{"compound": "AlNiIrTi", "space_group": "P4mm", "method": "PBEsol", "formation energy [eV per atom]": -0.7}
{"compound": "Heusler AlPd₂Sc", "method": "PET-OMAD-S (machine-learned potential)", "formation energy [eV per atom]": -1.0}
{"compound": "CuRu", "space_group": "P6̄m2", "method": "r2SCAN", "formation energy [eV per atom]": 0.3}
{"compound": "Zr2VB6", "space_group": "R-3m", "method": "PBEsol", "formation energy [eV per atom]": -0.9}
{"compound": "Al₂CuRh", "space_group": "Fm3̄m", "method": "PBEsol", "formation energy [eV per atom]": -0.6}
{"compound": "In₃AlSb₄", "space_group": "P4̄3m", "method": "PBEsol", "formation energy [eV per atom]": -0.1}
{"compound": "HgY", "space_group": "Pm3̄m", "method": "LDA", "formation energy [eV per atom]": -0.7}
{"compound": "Ti2MoAl5", "space_group": "P4/mmm", "method": "PBEsol", "formation energy [eV per atom]": -0.3}
{"compound": "Sc₄SN₃", "space_group": "Pm3̄m", "method": "PBEsol", "formation energy [eV per atom]": -1.8}
{"compound": "LaSi₂Ge₂", "space_group": "P3̄m1", "method": "WC", "remark": "doubtful: it includes the strain energy of another functional's geometry", "formation energy [eV per atom]": -0.3}
{"compound": "cubic Laves phase Pt₂Ca", "method": "PBEsol", "formation energy [eV per atom]": -0.9}
{"compound": "MoHfN₂", "space_group": "P6̄m2", "method": "LDA", "formation energy [eV per atom]": -1.5}
{"compound": "SnGeSi₄", "space_group": "I4̄m2", "method": "LDA", "formation energy [eV per atom]": 0.1}
{"compound": "Al₂CaSi₂", "space_group": "P3̄m1", "method": "AM05", "formation energy [eV per atom]": -0.3}
{"compound": "Zr₂HfC₃", "space_group": "P3̄m1", "method": "AM05", "formation energy [eV per atom]": -0.9}
{"compound": "AlCuTi₂", "space_group": "I4/mmm", "method": "PBEsol", "formation energy [eV per atom]": -0.3}